Calculated properties

| Crystal | Space group | Functional | Density of electronic states g(E) within roughly 0.4 eV on either side of the Fermi level [states/eV per atom] |
|---|---|---|---|
| Ba6MgZn2In3 | Immm, orthorhombic | optB88-vdW | 0.762 |